Simulation summary

| Crystal | Space group | Theory | ΔHf [eV atom⁻¹] |
|---|---|---|---|
| tetragonal AlCr₅ | P4/mmm | MACE-MPA-0 (machine-learned potential) | -0.02 |